{"compound": "a-InGaZnO4 (cooling rate 3 K/ps)", "system": "In atom (neighbours O at 2.05, 2.16, 2.19 and 2.37 Å; nearest metal Zn at 2.95 Å; 2.04 Å from the defect) at an O vacancy holding one H (charge 0; as H on metal; the missing O was bonded to 1 In, 1 Ga and 1 Zn; nearest metals Ga at 2.0 Å, In at 2.0 Å, Zn at 2.1 Å, Zn at 2.8 Å and Ga at 3.0 Å)", "method": "r2SCAN meta-GGA", "remark": "a learned potential made the glass; it may ionize in a larger cell; this form is never the stable one in HSE06", "integrated s spin density within the atom's PAW sphere [electrons]": 0.049, "p spin population ρp inside the atom's PAW sphere [electrons]": 0.026, "spin-up minus spin-down d occupation in the atom's PAW sphere [electrons]": 0.005}